hydroxylated monoclinic HfO2(-111), with 2.3 terminal OH, 2.3 bridging OH and 2.3 H2O per nm², surface Hf atom (bonded to 6 O, and to O of the adsorbate; 2.0 Å below the adsorbate-free surface's top heavy atom) beside intact adsorbed Mo(CO)6, coverage 0.76 per nm²; r2SCAN ΔSCF on r2SCAN+rVV10 geometries (remark: its lab check passed, but had no case like this; less sure for a transition metal in a compound); Hf 4f7/2 chemical shift referenced to the substrate's own Hf 4f7/2 line 0.31 eV; Hf 4f7/2 BE shift from the substrate line (initial-state part only) 0.22 eV; screening component of the substrate-referenced hafnium 4f7/2 binding-energy shift 0.09 eV